First-principles data

1. CsNaSe (P4/nmm), point defect H_i[0], supercell size: 24 atoms, reference: pure elements: DFT (PBEsol) formation energy 1.62 eV
2. Mg3Zn4S7 (Cm), point defect V_Mg[0] (site 1 of 3), supercell size: 42 atoms, reference: pure elements: DFT (PBEsol) (remark: doubtful) formation energy 5.71 eV
3. Y3PdAuAgIn3 (P3), point defect V_Y[0], supercell size: 27 atoms, reference: pure elements: r2SCAN meta-GGA (remark: doubtful) formation energy 3.10 eV
4. InGa5P2As4 (Cm), point defect Ga_As[0] (site 2 of 4), supercell size: 36 atoms, reference: pure elements: DFT (PBEsol) formation energy 1.62 eV
5. Ir7In (Fm-3m), point defect Ir_In[0], supercell size: 32 atoms, chemical potential limit: In-rich: r2SCAN meta-GGA (remark: doubtful) formation energy -0.02 eV
6. PbCdSn2Se4 (Pmmm), point defect V_Sn[0], supercell size: 32 atoms, reference: pure elements: SevenNet-l3i5 (machine-learned potential) formation energy 0.65 eV
7. MgSnAt4, point defect V_Sn[0] in a sheet, supercell size: 36 atoms, reference: pure elements: r2SCAN meta-GGA formation energy 1.75 eV
8. CaTiO3 (Imma), point defect V_O[0] (4-fold site), supercell size: 40 atoms, reference: pure elements: r2SCAN+D3(BJ)-ATM formation energy 6.09 eV
9. Cs3Rb2CuSb2 (R-3m), point defect V_Cs[0] (next to 2 Cs, 6 Rb and 6 Sb), supercell size: 32 atoms, reference: pure elements: DFT (PBEsol) formation energy 0.76 eV
10. Ti12PtIn3 (P4/mmm), point defect V_Ti[0] (site 4 of 5), supercell size: 32 atoms, reference: pure elements: r2SCAN+SOC (remark: doubtful: it includes the strain energy of another functional's geometry) formation energy 1.63 eV
11. SrIrRh2Ga4 (R-3m), point defect V_Ir[0], supercell size: 32 atoms, reference: pure elements: r2SCAN+D3(BJ)+SOC (remark: doubtful: it includes the strain energy of another functional's geometry) formation energy 0.68 eV
12. YPd7Si2 (I4/mmm), point defect V_Si[0], supercell size: 30 atoms, reference: pure elements: r2SCAN+D3(BJ)-ATM formation energy 2.78 eV
13. full-Heusler TiMn2Al, point defect Mn_Ti[0], supercell size: 32 atoms, reference: pure elements: N12 (remark: doubtful: it includes the strain energy of another functional's geometry) formation energy 1.25 eV
14. Ba6PdN (C2/m), point defect H_i[0], supercell size: 32 atoms, reference: pure elements: PET-MAD-S 1.6 (machine-learned potential) formation energy -0.88 eV
15. Zn6S5Se (P31m), neutral Zn vacancy (site 1 of 3), 36-atom cell, from the pure elements: PBEsol+D3 (remark: doubtful: it includes the strain energy of another functional's geometry) formation energy 4.26 eV
16. CuPS (Pnma), point defect S_P[0], supercell size: 24 atoms, reference: pure elements: PET-OMat-S (machine-learned potential) formation energy 1.17 eV
17. GaAl5N6 (Amm2), neutral N vacancy (site 2 of 6), 48-atom cell, from the pure elements: PET-OMat-S (machine-learned potential) formation energy 4.19 eV
18. ZrNbRu2 (Fm-3m), point defect V_Zr[0], supercell size: 32 atoms, reference: pure elements: DFT (PBEsol) formation energy 2.12 eV
19. NbW3S3Se5 (Pm), point defect V_Se[0] (site 4 of 5), supercell size: 24 atoms, reference: pure elements: rev-vdW-DF2 (remark: doubtful: it includes the strain energy of another functional's geometry) formation energy 2.69 eV
20. Pb3CdSn3Te7 (P1), neutral Sn vacancy (site 2 of 3), 28-atom cell, from the pure elements: PET-MAD-S 1.6 (machine-learned potential) formation energy 0.56 eV
21. Al5PSb4 (Imm2), point defect V_Al[0] (next to 2 P and 2 Sb), supercell size: 70 atoms, reference: pure elements: DFT (PBEsol) formation energy 2.67 eV
22. Ba4SbTe2Br (I4/mmm), neutral Sb-on-Te antisite, 40-atom cell, from the pure elements: r2SCAN+SOC formation energy 2.26 eV
23. Ca2Pt3CuGa4 (P-4m2), point defect Ga_Pt[0] (4-fold site), supercell size: 30 atoms, reference: pure elements: DFT (PBEsol) formation energy 0.88 eV
24. GaAl3P3As (Cm), point defect V_Al[0] (next to 1 As and 3 P), supercell size: 32 atoms, reference: pure elements: N12 (remark: doubtful: it includes the strain energy of another functional's geometry) formation energy 5.00 eV
25. Co3Al3Si (R-3m), point defect Si_Co[0], supercell size: 28 atoms, reference: pure elements: HSE06 hybrid DFT (remark: doubtful: it includes the strain energy of another functional's geometry) formation energy 2.34 eV
26. Au3InSnBi (R3), neutral In-on-Bi antisite, 24-atom cell, from the pure elements: r2SCAN+D3(BJ)-ATM formation energy -0.34 eV
27. La8PtGe5 (I-4), neutral La vacancy (9-fold site), 28-atom cell, from the pure elements: HSE06 hybrid DFT (remark: doubtful: it includes the strain energy of another functional's geometry) formation energy 3.26 eV
28. La2Pt3NiGa4 (P-4m2), point defect Ni_Pt[0] (4-fold site), supercell size: 30 atoms, reference: pure elements: WC (remark: doubtful: it includes the strain energy of another functional's geometry) formation energy 1.04 eV
29. Ag2MnAlS4 (I-4), point defect V_Ag[0] (site 2 of 2), supercell size: 32 atoms, reference: pure elements: HSE06 hybrid DFT (remark: doubtful: it includes the strain energy of another functional's geometry) formation energy 1.80 eV
30. Ge3Si2 (I41/amd), point defect H_i[0], supercell size: 30 atoms, chemical potential limit: Si-rich: r2SCAN meta-GGA formation energy 1.69 eV
31. Fe6PdNi5 (Cmmm), neutral O interstitial, 36-atom cell, from the pure elements: GAM (remark: doubtful: it includes the strain energy of another functional's geometry) formation energy 2.21 eV
32. ScIn2AlN4 (P3m1), point defect V_Al[0], supercell size: 32 atoms, reference: pure elements: r2SCAN meta-GGA formation energy 7.84 eV